At the DD-PBE0 on HSE06 geometries level, a vacancy of Si in zinc-blende SiGe (F-43m) (an ordered alloy, charge -2, spin 1, about C3v symmetry, nucleus: Ge with 3 Si at 2.41 to 2.44 Å, with the most spin, mean of 3 alike) (remark: the ground state is unsure; the isotropic part lacks core polarization) shows an isotropic component of the germanium-73 hyperfine tensor of -96.8 MHz and a ⁷³Ge anisotropic hf coupling A<sub>aniso</sub> (A∥ = A<sub>iso</sub> + 2A_aniso) of -5.50 MHz.